- bare Ru(0001), reaction HBpin → B(pin)* + H* (HBpin = pinacolborane), 1.01 nm² cell: r2SCAN+rVV10 (remark: not checked against measurements) energy of the adsorbed products relative to the separated reactants -2.15 eV
- native cobalt oxide, modelled as wurtzite CoO(0001) with 5.7 bridging OH/nm², reaction aniline → NHPh* + H* (by N-H scission), in-plane cell area 1.40 nm²: optB88-vdW//r2SCAN+rVV10 (remark: not checked against measurements; this method nearly closes the oxide's gap) energy of the adsorbed products relative to the separated reactants -1.05 eV